HSE06 on r2SCAN+rVV10 geometries run on ZrO2:(Sc,Cl) in the polar Pca2₁ phase, 3.12% cation-site Sc and 1.56% anion-site Cl, cell relaxed to zero stress, single Zr31ScO63Cl SQS, all units switched together through Pbcm, oxygen penetrating the cation planes (remark: not checked against measurements) finished: barrier height for polarization switching = 145.7 meV per formula unit
r2SCAN+rVV10 run on amorphous phase of GeSe2, one HCl molecule, most favorable site in one cell, center to nearest glass atom 3.39 Å before insertion, shortest contact after insertion 2.34 Å for H–Se, no thermal motion (remark: a learned potential made the glass) finished: molecular Bader charge = -0.09 e, separation of the bonded atoms in the molecule = 1.318 angstrom, largest shift in position of a host atom = 0.27 angstrom, E_strain (glass) = 0.05 eV
r2SCAN+rVV10//rev-vdW-DF2 run on elementary step cyclo[CH2CH2CH2CH2CH2CH2CHCH]* → cyclo[CH2CH2CH2CHCH2CH2CHCH]* + H* on η2-phase CuAl(001) with mixed Al/Cu termination (lattice setting b < c < a) (remark: not checked against measurements) finished: reaction energy with each species adsorbed separately = 0.55 eV
r2SCAN meta-GGA run on gallium arsenide, pair made of a vacancy on the gallium sublattice and beryllium at the gallium position, spin magnetic moments of 3 and 2 μB in charge states -1 and -2, respectively, metastable in charge state -1 (remark: the spin is unsure; the pair isn't bound at some charges; from an extrapolated curve; such values missed their lab check) finished: relaxation energy in charge state -1, from the equilibrium geometry of charge state -2 = 0.10 eV, Huang–Rhys factor S for relaxation in charge state -1 from the geometry of charge state -2 = 8.0
DD-PBE0 on HSE06 geometries run on monoclinic HfO2 (P21/c), Ca on Hf's site next to W on Hf's site, charge -1, spin 1/2, about C1 symmetry, nucleus: Ca with 7 O at 2.20 to 2.41 Å, part of the defect, 3.28 Å from the atom with the most spin finished: C_Q(⁴³Ca) = -1.87 MHz, Voronoi spin population of the atom = 0.001 electrons
PBEsol on HSE06 geometries run on cassiterite (tin dioxide), pair made of indium at the tin position and aluminum at the tin position, charge -1, spin 1/2, about Cs symmetry, nucleus: Al with 6 O at 1.86 to 2.06 Å, part of the defect, 2.06 Å from the atom with the most spin finished: ²⁷Al C_Q = -2.09 MHz, Voronoi spin population of the atom = -0.007 electrons
ωB97X-D3(BJ) run on addition reaction WOF4 + HCOOH → W(HCOO)(OH)F4 in the gas phase (remark: a species has a lower isomer) finished: internuclear distance R(H-O) of the ruptured bond in the reaction product = 3.46 angstrom, MBO of the broken H–O bond in the product = 0.00, newly formed W–O bond distance in the product = 1.88 angstrom, Mayer bond order of the new W-O bond in the product = 1.12, newly formed H–O bond distance in the product = 0.96 angstrom, Mayer bond order of the new H-O bond in the product = 0.93
HSE06 + one-dimensional multiphonon theory run on HfZrO4 (Pc), Sr on Hf's site, net spin 1 μB at charge +1 and 0 μB at charge 0 (remark: the same atoms are lower as another defect; the host also self-traps holes; from an extrapolated curve; such values missed their lab check badly, and real capture can be far faster) finished: σ_p (direct multiphonon, 300 K, q = 0) = 3.4e-15 cm², σ_p (direct multiphonon, 150 K, q = 0) = 3.2e-15 cm², σ_p (direct multiphonon, 450 K, q = 0) = 3.5e-15 cm², nonradiative hole capture coefficient at 300 K, direct multiphonon emission, for a centre initially in charge state 0 = 2.5e-08 cm³/s, activation energy of the hole capture cross section near 300 K for charge state 0 = 0.00 eV
r2SCAN meta-GGA run on amorphous In-Ga-Zn oxide (In:Ga:Zn = 4:1:1), O atom (bonded to 4 In at 2.19 to 2.28 Å), defect-free, quenched sample 5 (remark: such values missed their lab check; a learned potential made the glass; the sign means little, as η is near 1) finished: ¹⁷O C_Q = 2.18 MHz, electric-field-gradient (EFG) asymmetry η = 0.94
DFT (PBEsol) run on single Co adatom at an A step (with a square microfacet) of Ru(0001) finished: nearest-neighbour distance to Ru at the foot of the step = 2.38 angstrom, Bader partial charge at the base of the step = 0.12 e, absolute Hirshfeld spin moment at the foot of the step = 1.59 μB
r2SCAN ΔSCF on HSE06 geometries run on a-HfO2 on a-In3GaZn2O8, added Al atom (bonded to 5 O at 1.81 to 2.00 Å; 1.3 Å into the amorphous In3GaZn2O8 from the interface) at Al on In's site with added H (charge +1; 0.6 Å into the amorphous In3GaZn2O8 from the interface) in a stack (remark: atoms' shifts narrowly missed their lab check; one small model of the interface) finished: Al 2p core-electron binding energy (CEBE) relative to E_v of amorphous In3GaZn2O8, after one-point calibration to experiment = 72.42 eV
PBEsol ΔSCF on r2SCAN+rVV10 geometries run on uncovered (111) face of platinum, C atom (bonded to 3 H and O) of intact adsorbed MeOH, 0.94 nm⁻² coverage (remark: not checked against measurements) finished: core-level C 1s binding-energy shift (relative to C bonded to 3 H and O in gaseous MeOH, after adding the adsorbate-free surface's work function) = -1.06 eV
rev-vdW-DF2 run on OH-terminated α-cristobalite SiO2(101) with 4.9 single Si-OH groups per nm², band of the bend of OH bonded to Si (the higher in wavenumber of 2 such; one mode per cell) at the reacting site after the step O-H* + SiMe3(OEt) → O-SiMe2(OEt)* + CH4, lateral cell size 1.6 nm² (remark: not checked against measurements; the product may have lower forms) finished: infrared intensity I_⊥ (per cell, field perpendicular to the surface plane) = 3.5 km/mol
HSE06 + one-dimensional multiphonon theory run on anatase (titanium dioxide), cobalt at the titanium position, total magnetization (μB): 4 for q = -1, 3 for q = -2 (remark: such values missed their lab check badly, and real capture can be far faster) finished: direct multiphonon-emission cross section for conduction-band electron capture at 300 K, q = -1 = 1.1e-16 cm², direct multiphonon-emission cross section for conduction-band electron capture at 150 K, q = -1 = 7.9e-17 cm², direct multiphonon-emission cross section for conduction-band electron capture at 450 K, q = -1 = 1.4e-16 cm², electron capture coefficient C_n at 300 K by direct multiphonon capture, initial charge state -1 = 1.4e-09 cm³/s, activation energy of the electron capture cross-section near 300 K, charge state -1 = 0.01 eV
r2SCAN+rVV10 run on F-adsorbed Rh(100) (θ = 10.5 F/nm², initially adsorbate-free surface), reaction 1/2 F2(g) → F(surface), lateral cell area of 1.15 nm² (remark: this method missed its lab check; its electronic state is in doubt) finished: mean ΔE_rxn from zero up to this coverage = -2.94 eV, interval-averaged reaction energy (coverage from 7.0/nm² to the current coverage) = -2.61 eV
ωB97M-V/SMD//B3LYP-D4 run on first intermediate of Si-Ge bond rupture by H2O in Si(OH)3-Ge(GeH3)3 (cluster representation of SiGe) in aqueous solution, 3 further explicit waters, in pure water, associative path; at this point: adduct finished: Si-Ge WBO (bond to leaving group) = 0.82, intrinsic atomic orbital partial charge on the central silicon atom = 1.59 e, IAO atomic charge on the departing Ge atom = -0.24 e
optB88-vdW//rev-vdW-DF2 run on elementary reaction MoCl5(ads) + SiI3(ads) → MoCl4(ads) + SiClI3(ads) on Mo/Si-terminated tetr-MoSi2(110) (remark: the same calculation in rev-vdW-DF2 missed its lab check) finished: energy barrier measured from the isolated adsorbed reactants = 0.96 eV
optB88-vdW//rev-vdW-DF2 run on the reaction SiH3Cl* → SiH2Cl* + H* on Ru/Si-terminated CsCl-type RuSi(110) precovered with 7.2 Cl per nm², 0.97 nm² cell (remark: not checked against measurements; the layer rearranges into a higher form than its reference, and a lower one may exist) finished: reaction energy with each species adsorbed separately = -0.10 eV
vdW-DF2 run on PDMAT on bare Pd(111), molecularly adsorbed at 0.95 per nm² (remark: the same calculation in r2SCAN+rVV10 missed its lab check; partly dissociated, with a bond stretched by over 18%) finished: adsorption energy, negative when adsorption is favourable = -1.14 eV
rev-vdW-DF2 run on bare WC(0001), ending in W, ordered monolayer of the carboxylic acid C9H18O2 (R-COOH → RCOO* + ½ H2, R = octyl), 3.9 molecules per nm², 2 per cell (remark: this kind of calculation missed its lab check; such changes were mostly too negative; a carboxylate has bent over, and binds through its carbon too) finished: work-function modification Δϕ due to the coating = -1.37 eV
TASK run on Si on Hf's site near the interface of monoclinic HfO2(001) on amorphous SiO2, 0.4 Å from interface 2 on the m-HfO2 side, 7-fold O-coordinated site (remark: one site in one model; involves a charge at which the stack's own anions bond to each other; the same calculation in HSE06 missed its lab check) finished: ε(+2/0) − E_VBM (monoclinic HfO2) = 0.36 eV
LAK on r2SCAN geometries run on amorphous In-Ga-Zn-O (In:Ga:Zn = 5:1:3), In atom (bonded to 6 O; 3.52 Å from the defect) at an O vacancy holding one H (charge -1; as H on metal; the missing O was bonded to 2 In and 2 Zn; nearest metals In at 1.6 Å, In at 2.0 Å, Zn at 2.1 Å, Zn at 3.2 Å and Zn at 3.5 Å) (remark: such values missed their lab check, which had only other elements; a learned potential made the glass; metals trap two of the electrons, and in HSE06 such forms are almost never as stable as charge +1) finished: C_Q(¹¹⁵In) = -200 MHz
r2SCAN+rVV10 run on single Re atom on freestanding monolayer 1H-MoSe2 with an O_Se substitutional defect in the upper face (remark: not checked against measurements; a trap on the path costs more to leave; leaving the opening costs more) finished: through-layer migration barrier for an atom landing on the upper face, relative to its landing site = 0.23 eV, ΔE‡ for upward passage through the sheet, relative to the landing site on the lower face = 1.78 eV
DD-PBE0 on r2SCAN geometries run on an extra Ge atom in amorphous ZrO2, charge +1, Fermi level at mid-gap, mean over cells' lowest sites (remark: not checked against measurements; a learned potential made the glass; charge or spin leaves the guest in some cells) finished: solution energy with a gas-phase Ge atom as reference = -2.38 eV
r2SCAN+rVV10 run on bare amorphous Al2O3, etch step *AlBr2 + HBr(g) → *AlBr2-Br + H (on 1 Br) (HBr splitting its H-Br bond; once the site has reacted with 2 HBr), at a site with one Al that starts bonded to O at 1.70, O at 1.78, O at 1.83 and Br at 2.29 Å, 1.11 nm² cell (remark: one patch of a glass that a learned potential made; the path only exchanges a proton, and ends with the molecule whole; the reference surface relaxed to a lower form; the site starts with other ligands than the equation's) finished: difference in outward supercell dipole between the transition state and the starting surface (TS minus surface) = -0.11 e Å
LAK on r2SCAN geometries run on a-GaZnO (Ga:Zn = 2:1), O atom (bonded to 3 Ga; to 2 Ga and 1 Zn without the defect; 3.12 Å from the defect) at an O vacancy (charge +2; the missing O was bonded to 2 Ga and 1 Zn; nearest metals Ga at 2.3 Å, Ga at 2.5 Å, Ga at 2.6 Å, Zn at 3.1 Å and Ga at 3.4 Å) (remark: such values missed their lab check; a learned potential made the glass) finished: ¹⁷O C_Q = 3.58 MHz
r2SCAN meta-GGA run on amorphous In-Ga-Zn oxide (In:Ga:Zn = 2:3:1), O atom (bonded to 2 In and 2 Zn; 3.26 Å from the defect) at interstitial H (charge -1; as a hydroxyl; nearest metals Zn at 2.4 Å, In at 2.5 Å, In at 2.5 Å, Ga at 2.7 Å and Ga at 2.7 Å) (remark: not checked against measurements; a learned potential made the glass; metals trap two of the electrons, and in HSE06 such forms are almost never as stable as charge +1; without the cell's charged background, about 0.2 eV higher per unit of positive charge; with the core hole its sign may differ) finished: initial-state chemical shift of the O 1s binding energy from its mean in the defect-free film = 0.06 eV, initial-state oxygen 1s core-electron binding energy minus that of the same atom without the defect = 0.02 eV
PW6B95-D3(BJ)//ωB97X-D3(BJ) run on formation of IrH2I(PF3)3 from IrH(PF3)3 and HI by gas-phase oxidative addition (remark: the same calculation in ωB97M-V missed its lab check on transition metals' reaction enthalpies) finished: enthalpy change of the reaction at 298 K = -153.9 kJ mol⁻¹
DFT (PBEsol) run on indium phosphide (F-43m), ordered alloy with Si on 1 of 8 P sites, F-43m In8P7Si cell, zero net charge, [111] tensile loading, transverse and shear stresses relaxed (remark: not checked against measurements; earlier instabilities weren't tested) finished: ideal tensile strength σ_ideal at the first Cauchy stress maximum = 12.2 GPa, engineering strain at the peak of the tensile stress–strain curve = 17.5 %, ideal tensile strength change (σ_alloy − σ_host)/σ_host = -2.8 %
HSE06 hybrid DFT run on gallium phosphide, pair made of nitrogen at the phosphorus position and cadmium at the gallium position, most favourable atomic arrangement for each defect charge (remark: not checked against measurements) finished: defect relaxation volume in charge state -1 at E_F = E_VBM = -12.8 Å3, ΔV_rel (q = -1, E_F = E_C) = -9.7 Å3, strain derivative of the defect formation energy, dE_f/dε, for biaxial tension in the (001) plane, q = -1, E_F at the VBM = 80 meV/%, strain derivative of the defect formation energy for uniaxial stress along [110] (tensile strain positive), charge state -1, E_F at the VBM, minimum over defect orientations = 29 meV/%, maximum strain derivative of the defect formation energy over orientations, uniaxial tension along [110], charge state -1, Fermi level at the VBM = 49 meV/%
r2SCAN+rVV10 run on amorphous GeSe, reaction Ge-Ge + H2O → Ge-OH + H-Ge of one molecule with one Ge-Ge bond, at one 2.59 Å bond picked for a low transition state and for a low product, with the attacked Ge bonded to 2 Se and 1 Ge, and the leaving Ge to 3 Se and 1 Ge at angles of 107°, 116° and 122° to the bond (remark: barely checked against measurements; a learned potential made the glass; probably about 0.2 eV too low, to judge by coupled cluster on molecules; the highest of 2 saddles) finished: TS energy (relative to the isolated molecule and bare glass) = 0.41 eV, E_act with respect to the molecule's most favorable state next to the bond = 0.48 eV
r2SCAN meta-GGA run on (10-10) titanium diboride surface (P6/mmm), AlB2-type, stepped cut, slab 15.7 Å, a × b = 3.02 × 6.45 Å, B 0.76 Å deeper than the outermost atom (remark: r2SCAN probably overstates the clean faces' magnetism) finished: QTAIM atomic charge = -0.80 e, d_min(B-B) = 1.716 angstrom